Crystal & Symmetry & Method & Remark & Formation enthalpy [eV atom⁻¹] \\
\hline
HgPb2S3 & #63 & DFT-PBEsol & - & -0.39 \\
double perovskite Ba2MgMoO6 & - & r2SCAN+D3(BJ) & - & -2.95 \\
Br3Cl4IN4 & #2 & rVV10 & - & -0.26 \\
AgAl2Sc3 & #123 & SevenNet-l3i5 (machine-learned potential) & - & -0.43 \\
CuHfRh2 & #123 & r2SCAN+SOC & - & -0.69 \\
BiLiO6Ti2 & #99 & DFT-PBEsol & - & -2.51 \\
Al4AsNP2 & #160 & DFT-PBEsol & - & -0.49 \\
SrZnTeO5 & C2/c & SevenNet-0 (machine-learned potential) & - & -1.76 \\
PbS3Sn & #12 & vdW-DF-cx & - & -0.58 \\
ZrPtRuZn & F-43m & DFT-PBEsol & - & -0.62 \\
MoNb2TaW2 & #65 & RPA@r2SCAN & - & -0.06 \\
Mg7S3Te4 & #44 & MACE-MPA-0 (machine-learned potential) & - & -1.08 \\
LiScAuIn & F-43m & DFT (LDA) & - & -0.73 \\
Ga4PBiSb2 & Pmm2 & revTPSS & doubtful: it includes the strain energy of another functional's geometry & -0.08 \\
CInLa & #129 & MACE-MPA-0 (machine-learned potential) & doubtful: it relaxed to a cell whose proportions differ from the given one's by over 8% & 0.35 \\
Hf3N3Ta & #160 & SevenNet-0 (machine-learned potential) & - & -1.34 \\
Ge3Sb2SeTe5 & #160 & r2SCAN+rVV10 & - & -0.07 \\
TaNbW4Mo2 & P-4m2 & PET-MAD-S 1.6 (machine-learned potential) & - & -0.07 \\
AuIRb2 & #225 & DFT-r2SCAN & - & -1.05 \\
LaBrI2 & P21/m & DFT-PBEsol & - & -1.92 \\
Au4CaLa & #44 & optB88-vdW & doubtful: it includes the strain energy of another functional's geometry & -0.84 \\
Mo3N2 & #167 & DFT-PBEsol & - & -0.45 \\
As2GaIn3N2 & #35 & PET-OMat-S (machine-learned potential) & - & 0.04 \\
LiSSeY & #160 & DFT-r2SCAN & - & -2.06 \\
CrF5Li2O & #8 & DFT-PBEsol & - & -2.56 \\
BaSr2SnO & P4/mmm & DFT (LDA) & - & -1.64 \\
Ba2LuO5Y & #1 & MACE-MPA-0 (machine-learned potential) & - & -3.25 \\
Cs4ZnSb2 & R-3m & DFT (LDA) & - & -0.48 \\
AgCl4K3 & #65 & DFT (LDA) & doubtful: it includes the strain energy of another functional's geometry & -1.66 \\
Ag3Cs4CuPo4 & #121 & DFT-PBEsol & - & -0.43 \\
As2TiZr & #166 & PET-OMat-S (machine-learned potential) & - & -0.95 \\
AlNiSc & #189 & DFT-PBEsol & - & -0.64 \\